Computed values

CoAsS in #198 was studied in WC (remark: doubtful: it includes the strain energy of another functional's geometry), where its energy difference ΔE with respect to the Pca21 phase equals 5.29 meV atom⁻¹.